formula	theory	remark	result
gaseous Ni(NH2)2Cl2	ωB97M-V//ωB97X-V	spin-contaminated; a species has a lower, rearranged form	singlet–triplet gap (E_T − E_S) 8.5 kJ mol⁻¹; energy of the quintet relative to the singlet 26.5 kJ/mol
gaseous RuO(CH3O)F3	PBE0-D3(BJ)//ωB97X-D3(BJ)	-	singlet–triplet gap (E_T − E_S) 20.0 kJ mol⁻¹